Calculated properties

Calculations on the etch step (*O)3SiF + CH3F(g) → (*O)2SiF2 + *OCH3 (CH3F breaking the Si-O back bond) on amorphous SiO2 with 4.1 F per nm² (at the Si that starts bonded to F at 1.56, O at 1.61, O at 1.62 and O at 1.64 Å, whose 1.61 Å bond breaks, 1.45 nm² cell) with transition-state theory on HSE06-D3(BJ)//r2SCAN+rVV10 (remark: r2SCAN+rVV10 missed its lab check on barriers; one patch of a glass that a learned potential made; one site of one small amorphous model; other bonds change too; the surface is metastable, as it has a lower form) yield a base-10 logarithm of the reaction rate in s⁻¹ per unoccupied site, starting from the gaseous reactant at 1 Torr and 25 °C of -42.1, a base-10 logarithm of the reaction rate in s⁻¹ per unoccupied site, starting from the gaseous reactant at 1 Torr and 250 °C of -23.1, a base-10 logarithm of the reaction rate in s⁻¹ per unoccupied site, starting from the gaseous reactant at 1 Torr and 600 °C of -12.8, a decadic logarithm of the barrier-crossing rate constant in s⁻¹ from the adsorbed state at 25 °C of -36.4, a decadic logarithm of the barrier-crossing rate constant in s⁻¹ from the adsorbed state at 250 °C of -15.7 and a decadic logarithm of the barrier-crossing rate constant in s⁻¹ from the adsorbed state at 600 °C of -4.6.
With transition-state theory on HSE06-D3(BJ)//r2SCAN+rVV10 with a ωB97M-V cluster correction, we obtain for the reaction Si-H* + WCl5 → Si-WCl4* + HCl (ligand exchange on a hydrogen-ended surface) on H/Si(100)-(2×1) with one H at each end of every dimer (simulation box cross-sectional area: 1.18 nm2) (remark: not checked against measurements) a base-10 logarithm of the forward reaction rate (s⁻¹ per vacant site) for the gaseous reactant at 1 Torr and 100 °C of -2.4, a base-10 logarithm of the forward reaction rate (s⁻¹ per vacant site) for the gaseous reactant at 1 Torr and 200 °C of -1.9, a base-10 logarithm of the forward reaction rate (s⁻¹ per vacant site) for the gaseous reactant at 1 Torr and 300 °C of -1.5, a base-10 logarithm of the forward reaction rate (s⁻¹ per vacant site) for the gaseous reactant at 1 Torr and 400 °C of -1.2, a decadic logarithm of the unimolecular rate constant (s⁻¹) for reaction of the adsorbed complex at 100 °C of -1.6 and a decadic logarithm of the unimolecular rate constant (s⁻¹) for reaction of the adsorbed complex at 200 °C of 1.4.
Calculations on the etch step CH3Cl(g) → CH3 (on 1 Ge) + Cl (on 1 Si) (CH3Cl breaking its C-Cl bond) on Si$_{0.5}$Ge$_{0.5}$(100)-p(2×2) buckled-dimer surface, no adsorbates (simulation box with 1.22 nm² in-plane area) with transition-state theory on HSE06-D3(BJ)//r2SCAN+rVV10 (remark: not checked against measurements; one random arrangement of the alloy) yield a base-10 logarithm of the reaction rate in s⁻¹ per unoccupied site, starting from the gaseous reactant at 1 Torr and 600 °C of 4.5, a decadic logarithm of the barrier-crossing rate constant in s⁻¹ from the adsorbed state at 25 °C of 7.5, a decadic logarithm of the barrier-crossing rate constant in s⁻¹ from the adsorbed state at 250 °C of 9.7 and a decadic logarithm of the barrier-crossing rate constant in s⁻¹ from the adsorbed state at 600 °C of 10.8.
With transition-state theory on rev-vdW-DF2//r2SCAN+rVV10, we obtain for the etch step (*Ge)2GeCl2 + HF(g) → (*Ge)GeCl2F + *GeH (HF breaking the Ge-Ge back bond; once the site has reacted with 1 Cl2) on Ge(100)-(2×1), with one Cl on each dimer atom (1.28 nm² cell) (remark: r2SCAN+rVV10 missed its lab check on barriers; includes the strain of a crowded layer) a base-10 logarithm of the reaction rate in s⁻¹ per unoccupied site, starting from the gaseous reactant at 1 Torr and 25 °C of -3.4, a base-10 logarithm of the reaction rate in s⁻¹ per unoccupied site, starting from the gaseous reactant at 1 Torr and 250 °C of -0.2, a base-10 logarithm of the reaction rate in s⁻¹ per unoccupied site, starting from the gaseous reactant at 1 Torr and 600 °C of 1.6, a decadic logarithm of the barrier-crossing rate constant in s⁻¹ from the adsorbed state at 25 °C of 2.1, a decadic logarithm of the barrier-crossing rate constant in s⁻¹ from the adsorbed state at 250 °C of 7.2 and a decadic logarithm of the barrier-crossing rate constant in s⁻¹ from the adsorbed state at 600 °C of 9.9.
With transition-state theory on rev-vdW-DF2//r2SCAN+rVV10, we obtain for the etch step CCl4(g) → CCl3 (near the surface, with no covalent bond to it) + Cl (on 1 W), where the CCl3 is held as a cation (CCl4 breaking its C-Cl bond) on pristine monoclinic WO$_{3}$(001) (periodic surface cell, 1.08 nm² in area) (remark: not checked against measurements; the saddle may be that of another motion) a log10 of the rate per vacant site in s⁻¹ for barrier crossing from the gas phase, 1 Torr and 25 °C of -11.9, a log10 of the rate per vacant site in s⁻¹ for barrier crossing from the gas phase, 1 Torr and 250 °C of -5.9, a log10 of the rate per vacant site in s⁻¹ for barrier crossing from the gas phase, 1 Torr and 600 °C of -2.6, a common logarithm of the elementary-step rate constant in s⁻¹ at 25 °C, referenced to the adsorbed state of -6.6, a common logarithm of the elementary-step rate constant in s⁻¹ at 250 °C, referenced to the adsorbed state of 1.8 and a common logarithm of the elementary-step rate constant in s⁻¹ at 600 °C, referenced to the adsorbed state of 6.2.
Calculations on the reaction PH3(g) + Cl* → PH2* + HCl(g) (exchange with a surface group; the molecule's H atom bonds to the surface group's Cl atom, and the rest of the molecule stays on the surface) at a surface Ga atom on otherwise clean GaSb(110) (a neighbouring Sb bears H, 1.58 nm² cell) with transition-state theory on RPBE//r2SCAN+rVV10 (remark: not checked against measurements; the products lie above the transition state; the saddle may be that of another motion) yield a log₁₀ of the rate of crossing the barrier from the gas, per free site, in s⁻¹, at p = 1 Torr and T = 400 °C of -2.8, a log₁₀ of the rate of crossing the barrier from the gas, per free site, in s⁻¹, at p = 1 Torr and T = 550 °C of -1.6, a log₁₀ of the rate of crossing the barrier from the gas, per free site, in s⁻¹, at p = 1 Torr and T = 700 °C of -0.8, a log k (base 10, s⁻¹) referenced to the adsorbed state, T = 400 °C of 5.9 and a log k (base 10, s⁻¹) referenced to the adsorbed state, T = 550 °C of 7.3.
Calculations on the reaction O-Zr(C5H5)(NMe2)2* + O3 → O-Zr(C5H5)(NMe2)(NMeCH2-OOOH)* (oxidant's insertion; following O-H* + ZrCp(NMe2)3 → O-Zr(C5H5)(NMe2)2* + HNMe2; the grafted Zr is bonded to two O of the surface) on hydroxylated monoclinic ZrO$_{2}$($\bar{1}$11) with 4.5 bridging OH/nm² (slab model with a 1.33 nm² lateral cell) with transition-state theory on RPBE//r2SCAN+rVV10 (remark: not checked against measurements; a barrierless path may exist; a lower path may exist; a spin crossing wasn't calculated; one determinant describes ozone poorly; other bonds change too) yield a log₁₀ of the rate of crossing the barrier from the gas, per free site, in s⁻¹, at p = 1 Torr and T = 200 °C of -4.0, a log₁₀ of the rate of crossing the barrier from the gas, per free site, in s⁻¹, at p = 1 Torr and T = 300 °C of -3.0 and a log₁₀ of the rate of crossing the barrier from the gas, per free site, in s⁻¹, at p = 1 Torr and T = 400 °C of -2.3.
With transition-state theory on rev-vdW-DF2//r2SCAN+rVV10, we obtain for the reaction O-H* + AlCl3 → O-AlCl2* + HCl (first ligand exchange) on chlorinated α-Al2O3(0001), with 5.1 terminal Cl and 5.1 bridging OH per nm² (1.37 nm² cell) (remark: r2SCAN+rVV10 missed its lab check on barriers; a higher saddle may lie on the way) a base-10 logarithm of the forward reaction rate (s⁻¹ per vacant site) for the gaseous reactant at 1 Torr and 100 °C of -13.8, a base-10 logarithm of the forward reaction rate (s⁻¹ per vacant site) for the gaseous reactant at 1 Torr and 200 °C of -11.0, a base-10 logarithm of the forward reaction rate (s⁻¹ per vacant site) for the gaseous reactant at 1 Torr and 300 °C of -9.2, a base-10 logarithm of the forward reaction rate (s⁻¹ per vacant site) for the gaseous reactant at 1 Torr and 400 °C of -7.9, a decadic logarithm of the unimolecular rate constant (s⁻¹) for reaction of the adsorbed complex at 100 °C of -10.0 and a decadic logarithm of the unimolecular rate constant (s⁻¹) for reaction of the adsorbed complex at 200 °C of -5.5.
With transition-state theory on RPBE//r2SCAN+rVV10, we obtain for the etch step (*N)2(*NH)SiCl + H2O(g) → (*N)(*NH)SiCl(OH) + *NH (H2O breaking the Si-N back bond (to *N)) on β-Si$_{3}$N$_{4}$(0001) (Cl: 6.0 nm⁻², NH: 6.0 nm⁻²) (simulation box with 1.50 nm² in-plane area) (remark: r2SCAN+rVV10 missed its lab check on barriers) a base-10 logarithm of the reaction rate in s⁻¹ per unoccupied site, starting from the gaseous reactant at 1 Torr and 25 °C of -45.6, a base-10 logarithm of the reaction rate in s⁻¹ per unoccupied site, starting from the gaseous reactant at 1 Torr and 250 °C of -25.3 and a base-10 logarithm of the reaction rate in s⁻¹ per unoccupied site, starting from the gaseous reactant at 1 Torr and 600 °C of -14.3.